Computed values

r²SCAN-D4//PBE0-D3(BJ) predicts that the gas-phase reaction Ti(tBu)(NMe2)3 → TiH(NMe2)3 + Me2C=CH2 (remark: not checked against measurements) has an enthalpy of activation, ΔH‡, at T = 298 K for one step of 143.7 kJ mol⁻¹.
PBE0-D3(BJ) predicts that the gas-phase reaction Al(C2H5)2(acac) → AlH(C2H5)(acac) + C2H4 (acac: acetylacetonate) (remark: the same calculation in ωB97M-V missed its lab check on main-group barriers) has a ΔH‡ at 298 K for one step of 217.6 kJ mol⁻¹ and a ΔS‡ at 298 K and 1 bar for one step of -7 J/(mol K).